Calculated properties

Compound	Symmetry	Theory	Result
Zr5Ni2Pt	I4/mcm, #140	DFT-r2SCAN	principal EFG component V_zz at the Pt site -5.49 ×10²¹ V/m²; η of the EFG at Pt 0.00
C15 YIr2	Fd-3m	DFT-r2SCAN	principal EFG component V_zz at the Ir site -21.8 ×10²¹ V/m²; η of the EFG at Ir 0.00; Ir quadrupolar coupling magnitude 430 MHz; highest Ir NQR frequency 215 MHz
Y2IrPdAl4	Amm2	DFT-r2SCAN	principal EFG component V_zz at the Ir site -7.48 ×10²¹ V/m²; η of the EFG at Ir 0.55; Ir quadrupolar coupling magnitude 148 MHz; highest Ir NQR frequency 77.4 MHz
Ba3Rh2Au2	C2/m, #12	DFT-r2SCAN	principal EFG component V_zz at the Au site -25.0 ×10²¹ V/m²; η of the EFG at Au 0.30; Au quadrupolar coupling magnitude 330 MHz; highest Au NQR frequency 168 MHz
Sr6RhPt2	P-31m, #162	DFT-r2SCAN	principal EFG component V_zz at the Pt site -0.81 ×10²¹ V/m²; η of the EFG at Pt 0.00
CsHgI	P-3m1, #164	r2SCAN+rVV10	principal EFG component V_zz at the Hg site -2.02 ×10²¹ V/m²; η of the EFG at Hg 0.00
NiPd9Pt2	P4/mmm, #123	DFT-r2SCAN	principal EFG component V_zz at the Ni site 3.13 ×10²¹ V/m²; Ni quadrupolar coupling magnitude 12.3 MHz; highest Ni NQR frequency 6.14 MHz; principal EFG component V_zz at the Pt site -1.71 ×10²¹ V/m²; η of the EFG at Pt 0.00
PtAuAl2	P4mm, #99	DFT-r2SCAN	principal EFG component V_zz at the Pt site -14.5 ×10²¹ V/m²; η of the EFG at Pt 0.00; principal EFG component V_zz at the Au site -17.8 ×10²¹ V/m²; η of the EFG at Au 0.00; Au quadrupolar coupling magnitude 236 MHz; highest Au NQR frequency 118 MHz
Cs2RbOsO4	C2	DFT-r2SCAN	principal EFG component V_zz at the Os site 47.2 ×10²¹ V/m²; η of the EFG at Os 0.99
Pt5Au	C2/m, #12	DFT-r2SCAN	principal EFG component V_zz at the Au site -1.77 ×10²¹ V/m²; η of the EFG at Au 0.23; Au quadrupolar coupling magnitude 23.4 MHz; highest Au NQR frequency 11.8 MHz
Zr3PdPt2Zn2Al	Amm2, #38	DFT-r2SCAN	principal EFG component V_zz at the Al site -0.53 ×10²¹ V/m²
Ca4Mg3Ir2	C2/m, #12	DFT-r2SCAN	principal EFG component V_zz at the Ir site -11.1 ×10²¹ V/m²; η of the EFG at Ir 0.94; Ir quadrupolar coupling magnitude 220 MHz; highest Ir NQR frequency 125 MHz
La3Hg2	I4/mmm, #139	DFT-r2SCAN	principal EFG component V_zz at the Hg site -6.44 ×10²¹ V/m²; η of the EFG at Hg 0.00; Hg quadrupolar coupling magnitude 60.2 MHz; highest Hg NQR frequency 30.1 MHz
Hg2SeS	P-4m2	r2SCAN+rVV10	principal EFG component V_zz at the Hg site -2.19 ×10²¹ V/m²; η of the EFG at Hg 0.98; Hg quadrupolar coupling magnitude 20.5 MHz; highest Hg NQR frequency 11.8 MHz
SrNiIrO6	P312, #149	r2SCAN+U	principal EFG component V_zz at the Ir site 10.2 ×10²¹ V/m²; η of the EFG at Ir 0.06; Ir quadrupolar coupling magnitude 202 MHz; highest Ir NQR frequency 101 MHz
Ba7Au2N2	C2/m	DFT-r2SCAN	principal EFG component V_zz at the Au site -8.83 ×10²¹ V/m²; η of the EFG at Au 0.12; Au quadrupolar coupling magnitude 117 MHz; highest Au NQR frequency 58.5 MHz
Co5Pt	Cm, #8	DFT-r2SCAN	principal EFG component V_zz at the Pt site -9.54 ×10²¹ V/m²; η of the EFG at Pt 0.57
Ba8SrPd4	C2/m, #12	DFT-r2SCAN	principal EFG component V_zz at the Sr site -0.64 ×10²¹ V/m²; η of the EFG at Sr 0.49; Sr quadrupolar coupling magnitude 4.70 MHz; highest Sr NQR frequency 0.769 MHz
Ti2IrAu	P4/mmm, #123	DFT-r2SCAN	principal EFG component V_zz at the Ir site 2.45 ×10²¹ V/m²; η of the EFG at Ir 0.00
MgCrIr4Ga2	P4/mmm, #123	DFT-r2SCAN	principal EFG component V_zz at the Ir site 2.73 ×10²¹ V/m²; η of the EFG at Ir 0.42; Ir quadrupolar coupling magnitude 53.8 MHz; highest Ir NQR frequency 27.7 MHz
AuMo6Te6	C2, #5	r2SCAN+rVV10	principal EFG component V_zz at the Au site 9.08 ×10²¹ V/m²; η of the EFG at Au 0.94; Au quadrupolar coupling magnitude 120 MHz; highest Au NQR frequency 68.3 MHz
HfZrAu2Ge4	P4mm, #99	DFT-r2SCAN	principal EFG component V_zz at the Au site 6.74 ×10²¹ V/m²; η of the EFG at Au 0.01; Au quadrupolar coupling magnitude 89.2 MHz; highest Au NQR frequency 44.6 MHz
Sr2CaPd6PtB2	R-3m, #166	DFT-r2SCAN	principal EFG component V_zz at the Pt site -31.8 ×10²¹ V/m²; η of the EFG at Pt 0.00
Ca3Pt2Au	Cmmm, #65	DFT-r2SCAN	principal EFG component V_zz at the Pt site 2.26 ×10²¹ V/m²; η of the EFG at Pt 0.83; principal EFG component V_zz at the Au site -1.47 ×10²¹ V/m²; η of the EFG at Au 0.40; Au quadrupolar coupling magnitude 19.4 MHz; highest Au NQR frequency 9.95 MHz